First-principles data

bixbyite yttrium(III) oxide (Ia-3), Li<sub>i</sub> diffusion, q=+1
functional: HSE06
energy barrier for three-dimensional migration: 0.87 eV

CuGa<sub>0.875</sub>B<sub>0.125</sub>S<sub>2</sub> (I-42d), random substitutional alloy
functional: HSE06
theoretical band-gap energy: 2.3 eV

Sr<sub>3</sub>WO<sub>6</sub> (tristrontium tungstate) (R-3), oxygen-site fluorine, at (0.03, 0.18, 0.41), Wyckoff 18f
functional: r²SCAN with HSE06 band edges
remark: further charges may be stable
luminescence band width at room temperature for capture of a hole by the defect with charge 0: 0.70 eV

C (Fd-3m), Si on C's site next to Sn on C's site
functional: r²SCAN
metastable (0/−1) thermodynamic transition level above the valence band edge: 3.98 eV

wurtzite AlN (P63mc), Hf on Al's site next to Si on Al's site
functional: HSE06
complex binding energy for Hf<sub>Al</sub><sup>•</sup> + Si<sub>Al</sub><sup>•</sup> -> (Hf<sub>Al</sub>-Si<sub>Al</sub>)<sup>••</sup> (positive means attraction): -0.49 eV
complex binding energy for Hf<sub>Al</sub><sup>×</sup> + Si<sub>Al</sub><sup>•</sup> -> (Hf<sub>Al</sub>-Si<sub>Al</sub>)<sup>•</sup> (positive means attraction): 0.12 eV
complex binding energy for Hf<sub>Al</sub>′ + Si<sub>Al</sub><sup>•</sup> -> (Hf<sub>Al</sub>-Si<sub>Al</sub>)<sup>×</sup> (positive means attraction): 0.92 eV
complex binding energy for Hf<sub>Al</sub>′ + Si<sub>Al</sub><sup>•</sup> + e⁻ -> (Hf<sub>Al</sub>-Si<sub>Al</sub>)′ (positive means attraction): 1.59 eV

CaMoO<sub>4</sub> (calcium molybdate) (C2/m), (010) face, 2 O (out of 6 O) termination above Ca, a half layer of Mo, 4 O (out of 6 O) and Ca<sub>2</sub>Mo<sub>2</sub>O<sub>4</sub>
functional: r²SCAN
outward relaxation of surface O atoms relative to the slab center: 0.06 angstrom

BaZn<sub>2</sub>V<sub>2</sub>O<sub>8</sub> (P-3), (10-10) face, a half layer of Ba termination above O
functional: r²SCAN
surface energy per unit area: 0.7 J/m^2

SrAl<sub>4</sub>O<sub>7</sub> (strontium dialuminate) (C2/c), missing oxygen atom, lattice site 4e (0, 0.47, 0.25), growth environment where the defect forms most readily
functional: r²SCAN with HSE06 band edges
remark: further charges may be stable
defect formation energy ΔH<sub>D</sub>,q (q = +2, E<sub>F</sub> = E<sub>V</sub>): -5.20 eV
defect formation energy ΔH<sub>D</sub>,q (q = +1, E<sub>F</sub> = E<sub>V</sub>): -1.60 eV
defect formation energy ΔH<sub>D</sub>,q (q = 0, E<sub>F</sub> = E<sub>V</sub>): 0.96 eV

Sr<sub>7</sub>Zr(BO<sub>3</sub>)<sub>6</sub> (R-3), (10-11) face, Sr termination above O, from the bulk band edges
functional: HSE06
E<sub>vac</sub> − E<sub>CBM</sub>: -0.1 eV

Tl<sub>2</sub>Cu<sub>2</sub>Hf<sub>3</sub>Se<sub>8</sub> (C2/m), (20-1) face, Tl termination above Se, from the bulk band edges
functional: HSE06
E<sub>vac</sub> − E<sub>CBM</sub>: 3.5 eV

RbTmO<sub>2</sub> (R-3m), missing oxygen atom
functional: DD-RSH-CAM
remark: further charges may be stable; 4f levels left out
(+2/+1) thermodynamic transition level above the valence band edge: 3.71 eV
(+2/+1) thermodynamic transition level below the conduction band edge: 3.10 eV
(+1/0) thermodynamic transition level above the valence band edge: 5.34 eV
(+1/0) thermodynamic transition level below the conduction band edge: 1.46 eV

SrGeF<sub>6</sub> (strontium hexafluorogermanate) (R-3), (01-12) face, F termination above 2 F, from the bulk band edges
functional: r²SCAN
ionization potential: 9.8 eV

HoMgSn (I4/mmm), (110) surface, ending in Mg over HoSn
functional: r²SCAN
work function Φ: 3.6 eV

Ba2LaAg5S6 (C2/m), (10-1) surface, ending in Ag over AgS, from the bulk band edges
functional: HSE06
ionization potential: 5.2 eV

In<sub>0.896</sub>Ga<sub>0.104</sub>Se (R3m), random substitutional alloy
functional: r²SCAN+rVV10
heat of formation: -0.7 eV per atom

Gd<sub>3</sub>TaO<sub>7</sub> (P-1)
functional: r²SCAN
average volume per atom: 14 Å³ per atom

Ba<sub>8</sub>Pt<sub>3</sub>P (R-3m), (01-15) face, 2 Ba termination above 2 Pt
functional: r²SCAN+rVV10
work function Φ: 2.4 eV

Ba6Y2W3O18 (R-3m), (01-12) surface, ending in Y over BaO
functional: r²SCAN
surface energy per unit area: 1.3 J/m^2

Ba<sub>2</sub>FeNi<sub>2</sub>N<sub>2</sub> (Cmce), (110) face, a half layer of Fe termination above N
functional: r²SCAN
surface energy per unit area: 1.1 J/m^2

SrZnCr<sub>2</sub>O<sub>8</sub> (R-3), (10-14) face, O termination above O, O, O and SrZnCr<sub>2</sub>
functional: r²SCAN
outward relaxation of surface O atoms relative to the slab center: -0.07 angstrom

4H-SiC (P63mc), vacancy of C next to interstitial H
functional: HSE06
complex binding energy for Fermi level at the valence band maximum (positive means attraction): 0.83 eV
complex binding energy for Fermi level in the middle of the gap (positive means attraction): 2.34 eV
complex binding energy for Fermi level at the conduction band minimum (positive means attraction): 0.72 eV
complex binding energy for neutral pair from neutral constituents (positive means attraction): 3.00 eV

B-tantalum(V) oxide, tantalum-site tin
functional: r²SCAN with HSE06 band edges
remark: further charges may be stable
emission bandwidth at room temperature for electron capture by a center of charge 0: 0.70 eV

monoclinic hafnium dioxide (P2<sub>1</sub>/c), niobium–carbon defect pair (Nb<sub>Hf</sub>–C<sub>O</sub>)
functional: r²SCAN
remark: C_O–Nb_Hf(+5) may not be converged
(+5/+4) thermodynamic transition level above the valence band edge: 1.32 eV

W<sub>2</sub>N<sub>3</sub> (ditungsten trinitride) (P6<sub>3</sub>/mmc), (0001) face, N termination above W
functional: r²SCAN+rVV10
cleavage energy E<sub>cl</sub>: 33.8 meV Å⁻²
azimuthally averaged tensile surface stress: 0.1 N/m